- amorphous HfO2 with 6.7 OH/nm², reaction O-H* + HfCpCl3 → O-HfCl3* + CpH (HfCpCl3 = trichloro(cyclopentadienyl)hafnium) at a full inhibitor layer of aniline (bound by aniline + OH* → C6H6N* + H2O; 4.2 per nm²), less one molecule per cell,, lateral cell area 1.19 nm², under 10 Pa of gas: transition-state theory on r2SCAN+rVV10 (remark: not checked against measurements; one patch of a glass that a learned potential made; with estimated vibrations) lg(r_net / s⁻¹) per site, competing pathways excluded, T = 150 °C -9.3, lg(r_net / s⁻¹) per site, competing pathways excluded, T = 250 °C -7.9, lg(r_net / s⁻¹) per site, competing pathways excluded, T = 350 °C -7.0
- clean ruthenium (0001) surface, reaction [C4H9S]* + SiH(NMe2)3 → NMe2* + [C4H9S]SiH(NMe2)2 (SiH(NMe2)3 = tris(dimethylamino)silane) at a full inhibitor layer of butanethiol (bound by BuSH → C4H9S* + ½ H2; 5.7 per nm²), 1.57 nm² surface unit cell: optB88-vdW//r2SCAN+rVV10 (remark: not checked against measurements; from a constrained structure, not a true saddle) apparent barrier (transition state vs. separated reactants) 5.85 eV, transition-state energy relative to the adsorbed state 6.57 eV
- amorphous SiO2 with 4.1 OH/nm², reaction [C6H6O3P]* + Ru(tmm)(CO)3 → [C6H6O3P]Ru(tmm)(CO)2* + CO (Ru(tmm)(CO)3 = tricarbonyl(trimethylenemethane)ruthenium) at a full inhibitor layer of phenylphosphonic acid (bound by PhPO3H2 + OH* → PC6H6O3* + H2O; 3.4 per nm²), 1.45 nm² surface unit cell: ωB97M-V//r2SCAN+rVV10 (remark: not checked against measurements; an unconfirmed saddle; one patch of a glass that a learned potential made; the slab has a lower form) apparent barrier (transition state vs. separated reactants) 0.98 eV, transition-state energy relative to the adsorbed state 1.64 eV
- clean (100) surface of TiN, reaction C2F3O2* → CF3* + CO2 at a full inhibitor layer of CF3COOH (bound by CF3COOH → C2O2F3* + ½ H2; 5.6 per nm²), 1.78 nm² surface unit cell: optB88-vdW//r2SCAN+rVV10 (remark: r2SCAN+rVV10 missed its lab check on layers' densities and losses) reaction energy to the adsorbed products 1.83 eV, ΔE_rxn (separated products) 2.24 eV, desorption energy of the gaseous by-product 0.41 eV
- bare W(110), reaction MoO2Br2 → MoO2Br* + Br* at a full inhibitor layer of butanethiol (bound by BuSH → C4H9S* + ½ H2; 6.1 per nm²), 1.48 nm² cell: r2SCAN+rVV10 (remark: not checked against measurements; the inhibitors move aside, over an unknown barrier; the top may be a constrained point on the way into the layer) apparent barrier (transition state vs. separated reactants) 1.84 eV, ΔE_TS = E_TS(with inhibitor) − E_TS(without inhibitor), best site on each surface 7.40 eV
- bare Mo(110), reaction Mo(CO)6 → Mo(CO)5* + CO* at a full inhibitor layer of butanethiol (bound by BuSH → C4H9S* + ½ H2; 5.9 per nm²), less one molecule per cell,, 1.54 nm² cell, gas at 10 Pa: transition-state theory on optB88-vdW//r2SCAN+rVV10 (remark: not checked against measurements; from a constrained structure, not a true saddle; the inhibitors move aside, over an unknown barrier; the top may be a constrained point on the way into the layer; the top of the way in, as none of the reaction's own was located; with estimated vibrations) lg(r_net / s⁻¹) per site, competing pathways excluded, T = 150 °C -13.9, lg(r_net / s⁻¹) per site, competing pathways excluded, T = 250 °C -11.3, lg(r_net / s⁻¹) per site, competing pathways excluded, T = 350 °C -9.5
- clean cobalt (0001) surface, reaction C5H7O2* + H2 → Hacac + H* at a full inhibitor layer of acetylacetone (enol) (bound by Hacac → C5H7O2* + ½ H2; 2.7 per nm²), lateral cell area 1.47 nm², under 10 Pa of gas: transition-state theory on rev-vdW-DF2//r2SCAN+rVV10 (remark: r2SCAN+rVV10 missed its lab check on layers' densities and losses) Arrhenius E_a of the reaction from the adsorbed state at 250 °C 1.03 eV, log10(k/s⁻¹) from the adsorbed state at 250 °C 1.0, log10 of the reactive sticking probability at 250 °C -12.3
- bare Cu(111), reaction Ru(chd)(CO)3 → Ru(chd)(CO)2* + CO* (Ru(chd)(CO)3 = tricarbonyl(1,3-cyclohexadiene)ruthenium) at a full inhibitor layer of acetic acid (bound by AcOH → C2H3O2* + ½ H2; 6.7 per nm²), less one molecule per cell,, 1.48 nm² cell: r2SCAN+rVV10 (remark: not checked against measurements) ΔE_rxn (separated reactants → adsorbed products) 0.12 eV